Computed values

the Bethe-Salpeter equation (on r²SCAN's bands) gives K2Cd(N3)4 (space group I-42m) a Bethe-Salpeter binding energy Eb of the first singlet exciton of 3.635 eV, an E(first bright exciton) − E(S1) of 651 meV, a first bright exciton's total oscillator strength of 0.13 per nm³, an oscillator strength of the first bright exciton along its strongest polarization direction of 0.2 per nm³ and an E(S1) − E(T1) of 706.7 meV.
DFT-r2SCAN gives KHgScO3 (space group P-1) a calculated E_gap of 2.81 eV.
DFT-HSE06 predicts that TlAlTe2 (space group I4/mcm) has a magnetic moment per atom of 0.00 μB per atom.
DFT-r2SCAN gives ScNbO4 (space group I-4m2) a ΔHf of -3.32 eV atom⁻¹.
DFT-HSE06 predicts that RbCrTi3O8 (space group Cm) has a calculated minimum direct energy gap of 3.57 eV.
DFT-PBE gives Na2PdPb (space group F-43m) a ΔHf of -0.17 eV atom⁻¹.
DFT-r2SCAN gives Zr2Cu6Be11 (space group R-3m) a crystallographic density Dx of 5.51 g/cm^3, an energy relative to the most stable decomposition products of 4 meV atom⁻¹, an E_coh of 4.24 eV atom⁻¹ and an electronic DOS g(EF) of 0.29 per eV per atom.
r²SCAN+rVV10 predicts that Cr2SeBr3 (space group Cc) has a crystallographic density Dx of 4.75 g/cm^3 and an E_coh of 3.38 eV atom⁻¹.